Calculated properties

Crystal  Symmetry  Theory  Formation energy from the elements [eV/atom]
K$_4$Pu$_3$ZrSe$_8$  R-3m, No. 166  r²SCAN+rVV10  -1.76
K3Pb4Cl12  Im-3  r²SCAN+rVV10  -1.60
Ni$_3$PtAl$_4$  R3, No. 146  r2SCAN meta-GGA  -0.76
Sr3GaAl  Pmmn  r2SCAN meta-GGA  -0.23
Cd$_2$Ge$_2$As$_3$P  C2, No. 5  r²SCAN+rVV10  -0.14
Nb$_2$Mn$_3$Fe  C2, No. 5  r2SCAN meta-GGA  -0.01
La$_2$YInC  P4/mmm, No. 123  r2SCAN meta-GGA  -0.50
SrAgSi  P-6m2, No. 187  r2SCAN meta-GGA  -0.35
BaCa$_2$(AsO$_4$)$_2$  R-3, No. 148  r2SCAN meta-GGA  -2.49
CuZnRhO$_4$  Imma, No. 74  r²SCAN+U  -1.13
InCr2Se4  Fd-3m  r2SCAN meta-GGA  -0.78
Ba$_3$YU$_2$O$_9$  Cm, No. 8  r²SCAN+U  -3.52
SrMg$_3$  Fm-3m, No. 225  r2SCAN meta-GGA  -0.01
Ca$_2$Pt$_2$InGa$_3$  Cm, No. 8  r2SCAN meta-GGA  -0.83
Rb$_4$VTe$_4$  P4$_2$/nmc, No. 137  r²SCAN+rVV10  -1.00
Zr3Zn5  Amm2  r2SCAN meta-GGA  -0.24